Calculated properties

In₄Al₄P₃As₅ in Cm was studied in GGA-PBEsol, where its formation energy equals -0.33 eV per atom.
Within r2SCAN+D3(BJ), BaSrZnB₂O₆ in Cm is found to have a formation energy of -2.77 eV per atom.